bare MgO(100), ordered monolayer of the phosphonic acid C12H27O3P (R-PO(OH)2 → RPO3H* + H*, R = dodecyl, H* on a surface anion), 4.55 molecules per nm², 2 per cell by rev-vdW-DF2 (remark: not checked against measurements; protons moved, so the layer isn't quite the equation's product; the molecules pull a cation off the surface, and may etch it) -> reaction energy per molecule (from the uncoated surface and the gas, negative if favourable) -3.51 eV, reaction energy per area (from the uncoated surface and the gas, negative if favourable) -16.0 eV/nm²
bare α-Al2O3(1-102), ordered monolayer of the alcohol C12H26O (R-OH → RO* + H*, R = dodecyl, H* on a surface anion), 4.11 molecules per nm², 1 per cell by r²SCAN+rVV10 on rev-vdW-DF2 geometries (remark: not checked against measurements) -> reaction energy per molecule (from the uncoated surface and the gas, negative if favourable) -2.92 eV
bare WC(0001), ending in W, ordered monolayer of the amine C18H39N (R-NH2 → RNH2*, R = octadecyl), molecular coverage 5.47 nm⁻², 2 per periodic cell by rev-vdW-DF2 (remark: not checked against measurements) -> reaction energy per molecule (from the uncoated surface and the gas, negative if favourable) -2.50 eV, reaction energy per area (from the uncoated surface and the gas, negative if favourable) -13.6 eV/nm², work function of the uncoated surface 5.15 eV
clean Mo(110), ordered monolayer of the phosphonic acid C7H9O3P (R-PO(OH)2 → RPO3H* + ½ H2, R = benzyl), molecular coverage 4.77 nm⁻², 2 per periodic cell by r²SCAN+rVV10 on rev-vdW-DF2 geometries (remark: not checked against measurements) -> reaction energy per molecule (from the uncoated surface and the gas, negative if favourable) -3.23 eV, work function of the uncoated surface 4.76 eV
clean Pt(111), ordered monolayer of the alkyne C20H38 (R-C≡CH → RCC* + ½ H2, R = octadecyl), molecular coverage 3.75 nm⁻², 1 per periodic cell by BEEF-vdW on rev-vdW-DF2 geometries (remark: not checked against measurements) -> reaction energy per molecule (from the uncoated surface and the gas, negative if favourable) -1.95 eV, work function of the uncoated surface 5.93 eV
uncovered (110) surface of GeO2 with the rutile structure, ordered monolayer of the phosphonic acid C10H6F17O3P (R-PO(OH)2 → RPO3H* + H*, R = 1H,1H,2H,2H-perfluorodecyl, H* on a surface anion), molecular coverage 2.24 nm⁻², 2 per periodic cell by rev-vdW-DF2 (remark: not checked against measurements; sensitive to the slab's thickness; protons moved, so the layer isn't quite the equation's product) -> reaction energy per molecule (from the uncoated surface and the gas, negative if favourable) -3.66 eV, reaction energy per area (from the uncoated surface and the gas, negative if favourable) -8.2 eV/nm²
bare Ti(0001), ordered monolayer of the phosphonic acid C8H19O3P (R-PO(OH)2 → RPO3H* + ½ H2, R = octyl), 3.37 molecules per nm², 1 per cell by optB88-vdW on rev-vdW-DF2 geometries (remark: not checked against measurements; r2SCAN+rVV10's magnetism here may be an artefact; a packing that reacted further is lower, so the layer may not last; without spin, though the layer may be magnetic) -> reaction energy per molecule (from the uncoated surface and the gas, negative if favourable) -4.85 eV
bare CoSi2(111), ending in a Si-Co-Si trilayer, ordered monolayer of the carboxylic acid C19H38O2 (R-COOH → RCOO* + ½ H2, R = octadecyl), 3.28 molecules per nm², 2 per cell by BEEF-vdW on rev-vdW-DF2 geometries (remark: not checked against measurements) -> reaction energy per molecule (from the uncoated surface and the gas, negative if favourable) -1.95 eV, work function of the uncoated surface 5.37 eV
clean Co(0001), ordered monolayer of the thiol C11H22S (R-SH → RS* + ½ H2, R = undec-10-enyl), molecular coverage 5.44 nm⁻², 2 per periodic cell by r²SCAN+rVV10 on rev-vdW-DF2 geometries (remark: not checked against measurements) -> reaction energy per molecule (from the uncoated surface and the gas, negative if favourable) -2.52 eV, work function of the uncoated surface 5.12 eV
clean Ni(111), ordered monolayer of the phosphonic acid C2H7O3P (R-PO(OH)2 → RPO3H* + ½ H2, R = ethyl), molecular coverage 3.85 nm⁻², 1 per periodic cell by r²SCAN+rVV10 on rev-vdW-DF2 geometries (remark: not checked against measurements) -> reaction energy per molecule (from the uncoated surface and the gas, negative if favourable) -1.95 eV, work function of the uncoated surface 5.01 eV
clean β-Ga2O3 (010) surface, ordered monolayer of the sulfonic acid C8H18O3S (R-SO3H → RSO3* + H*, R = octyl, H* on a surface anion), molecular coverage 2.91 nm⁻², 2 per periodic cell by BEEF-vdW on rev-vdW-DF2 geometries (remark: not checked against measurements; the uncoated surface has a lower, rebuilt form) -> reaction energy per molecule (from the uncoated surface and the gas, negative if favourable) -3.05 eV
bare GaN(10-10) surface, ordered monolayer of the sulfonic acid C4H10O3S (R-SO3H → RSO3* + H*, R = butyl, H* on a surface anion), molecular coverage 2.43 nm⁻², 2 per periodic cell by optB88-vdW on rev-vdW-DF2 geometries (remark: not checked against measurements) -> reaction energy per molecule (from the uncoated surface and the gas, negative if favourable) -4.29 eV
Si(111), with one OH on each top Si atom, ordered monolayer of the aminosilane C10H17NSi (O-H* + R-SiMe2(NMe2) → O-SiMe2R* + HNMe2, R = phenyl), molecular coverage 2.61 nm⁻², 2 per periodic cell by optB88-vdW on rev-vdW-DF2 geometries (remark: not checked against measurements) -> reaction energy per molecule (from the uncoated surface and the gas, negative if favourable) -1.16 eV
bare Re(0001), ordered monolayer of the carboxylic acid C11H5F17O2 (R-COOH → RCOO* + ½ H2, R = 1H,1H,2H,2H-perfluorodecyl), 3.81 molecules per nm², 1 per cell by optB88-vdW on rev-vdW-DF2 geometries (remark: not checked against measurements) -> reaction energy per molecule (from the uncoated surface and the gas, negative if favourable) -2.61 eV
bare Ru(0001), ordered monolayer of the phosphonic acid C6H6F9O3P (R-PO(OH)2 → RPO3H* + ½ H2, R = 1H,1H,2H,2H-perfluorohexyl), 3.17 molecules per nm², 2 per cell by rev-vdW-DF2 (remark: not checked against measurements) -> reaction energy per molecule (from the uncoated surface and the gas, negative if favourable) -2.42 eV, reaction energy per area (from the uncoated surface and the gas, negative if favourable) -7.7 eV/nm², work function of the uncoated surface 5.33 eV
bare RuAl(110) surface, ordered monolayer of the thiol C12H26S (R-SH → RS* + ½ H2, R = dodecyl), molecular coverage 5.32 nm⁻², 2 per periodic cell by optB88-vdW on rev-vdW-DF2 geometries (remark: not checked against measurements; r2SCAN+rVV10's magnetism here may be an artefact) -> reaction energy per molecule (from the uncoated surface and the gas, negative if favourable) -3.28 eV